Computed values

Task: estimate the PBEsol result for Sc6Zn6SnSi2 (No. 12).
Answer: density of states within about 0.4 eV of the Fermi energy 0.676 states/eV per atom and mixing energy relative to Sc2Zn2Sn and Sc2Zn2Si in the Cmmm structure 10.76 meV/atom

Task: estimate the r2SCAN+rVV10 result for NbCr2Se6 (No. 12).
Answer: density of states within about 0.4 eV of the Fermi energy 0.367 states/eV per atom, spin polarization ratio near the Fermi energy 43.46 % and maximum spin magnetic moment on a single atom 2.851 μB

Q: What does rVV10 give for Bi4Sb2Se4Te5 (No. 8)?
A: The frequency of the lowest Γ-point optical mode (negative values denote imaginary frequencies) is 33.09 cm^-1.

Q: What does PET-OMat-S (machine-learned potential) give for W6Ag (No. 148)?
A: The formation energy per atom is 0.28 eV/atom.

Q: What does MS-B86bl give for the (110) surface of Ta5Rh (No. 123) (thickness t = 9.2 Å) (remark: doubtful: it includes the strain energy of another functional's geometry)?
A: The γ_surf is 2.57 J/m².

Task: estimate the r2SCAN+rVV10 result for a neutral Ar interstitial in HfTiI6 (P-31m) (24-atom cell) (remark: doubtful: the cells may differ in a second way, such as a distortion that only some of them made, so their differences needn't come from the stated change).
Answer: density of states within about 0.4 eV of the Fermi energy 0.249 states/eV per atom, spin polarization ratio near the Fermi energy 55.20 %, total spin magnetic moment of the cell 5.814 μB and maximum spin magnetic moment on a single atom 1.471 μB

Q: What does r²SCAN give for the (101) surface of SrRu2Ge2 (No. 139) (thickness t = 4.0 Å)?
A: The electron work function is 4.70 eV.

Q: What does HISS give for a (010) film of HfAuN (about 10 Å thick (on the ordered crystal's own axes))?
A: The electron work function is 3.94 eV.

Q: What does r2SCAN+D3(BJ) give for TaWMo5 (No. 107)?
A: The density of states within about 0.4 eV of the Fermi energy is 0.448 states/eV per atom.

Task: estimate the HISS result for Y2V2O7 (No. 12).
Answer: magnetic moment 0.18 Bohr magnetons per atom

Task: estimate the PBEsol result for a Rb atom occupying a K lattice site in KCNSe (P2₁/c, monoclinic) (1 of 8 replaced) (remark: doubtful: the cell isn't fully relaxed).
Answer: energy of substitution -0.02 eV

Task: estimate the PBEsol result for a substitutional rhenium impurity at the aluminum site (ReAl) in 2H delafossite AgAlO2 (1/8 substitution) (remark: doubtful: the moment doesn't fit the electron count, so bands are partly filled on this k-mesh).
Answer: total spin magnetic moment of the cell 2.28 μB and maximum spin magnetic moment on a single atom 1.357 μB

Task: estimate the mBEEF result for the (010) surface of Ba2HgO2Br2 (No. 12) (thickness t = 4.2 Å) (remark: doubtful: it includes the strain energy of another functional's geometry).
Answer: γ_surf 0.33 J/m²

Q: What does SCAN+rVV10 give for a neutral aluminum antisite on the iron site (AlFe) in FeAl2 (No. 227) (supercell size: 24 atoms, chemical potential limit: Al-rich) (remark: doubtful: it includes the strain energy of another functional's geometry)?
A: The energy of formation is 0.02 eV.

Q: What does HSE06 give for a substitutional aluminum impurity at the germanium site (AlGe) (site 2 of 2) in La5Ge2Te (No. 69) (1/8 substitution)?
A: The energy of substitution is 1.16 eV.

Q: What does evGW0@PBEsol give for K2NaGaH6 (No. 225)?
A: The calculated Eg is 3.12 eV.